Simulation summary

Calculations on a fluorine divacancy (V_F–V_F) in alpha-CaF2 (defect charge of 0) with r2SCAN meta-GGA (remark: such values missed their lab check, which had only other elements) yield an initial-state Ca 2p BE shift vs. the perfect crystal (avg. of 2 atoms, 2.0 Å from defect center) of -0.29 eV, an initial-state F 1s BE shift vs. the perfect crystal (avg. of 7 atoms, 3.0 Å from defect center) of 0.03 eV, an initial-state F 1s core-level binding energy shift relative to the pristine crystal for an atom 3.1 Å from the defect center of 0.02 eV, an initial-state Ca 2p BE shift vs. the perfect crystal (avg. of 4 atoms, 3.3 Å from defect center) of 0.03 eV, an initial-state F 1s BE shift vs. the perfect crystal (avg. of 2 atoms, 4.0 Å from defect center) of 0.11 eV and an initial-state F 1s BE shift vs. the perfect crystal (avg. of 4 atoms, 4.1 Å from defect center) of 0.05 eV.